Calculated properties

* TiN(111) terminated by a full O overlayer where the next N plane would sit, with one H per three O, reaction O-H* + Hf(MeCp)2Me2 → O-Hf(MeCp)Me2* + MeCpH (Hf(MeCp)2Me2 = dimethylbis(methylcyclopentadienyl)hafnium), slab cell with a surface area of 1.62 nm²: rev-vdW-DF2//r2SCAN+rVV10 (remark: r2SCAN+rVV10 missed its lab check on barriers; a higher saddle may lie on the way; an unconfirmed saddle) ΔE‡ (from the adsorbed state) 1.56 eV, ETS − E(separated reactants) 0.63 eV
* Ru(dmbd)(CO)2* on a-HfO2 (6.7 OH per nm²), formed via Ru(dmbd)(CO)3 → Ru(dmbd)(CO)2* + CO, reaction Ru(dmbd)(CO)2* + H2 → Ru(dmbd)(CO)(H2)* + CO, slab cell with a surface area of 1.19 nm²: ωB97M-V//r2SCAN+rVV10 (remark: not checked against measurements; one patch of a glass that a learned potential made; the ligand could probably leave far faster unaided; the precursor's own reaction is doubtful) ΔE‡ (from the adsorbed state) 1.62 eV, ETS − E(separated reactants) 1.49 eV